## gas-phase proton-transfer reaction Al(CH3)I2 + HI → AlI3 + CH4
CCSD(T)//ωB97X-D3(BJ) results
remark: the same calculation in ωB97M-V missed its lab check on activation energies; its basis overbinds saddles with such heavy atoms, so the barrier is probably too low
singlet TS enthalpy relative to isolated reactants (T = 298 K): 23.3 kJ mol⁻¹

## amorphous In-Zn-O with In:Zn = 1:3, Zn atom (bonded to 4 O; to 5 O without the defect; 3.69 Å from the defect) at an O vacancy (charge 0; the missing O was bonded to 1 In and 3 Zn; nearest metals Zn at 1.5 Å, Zn at 1.5 Å, In at 2.1 Å, Zn at 2.5 Å and Zn at 3.0 Å)
HSE06 on r2SCAN geometries results
remark: such values missed their lab check; a learned potential made the glass; it may ionize in a larger cell
zinc-67 quadrupolar coupling C_Q: 28.4 MHz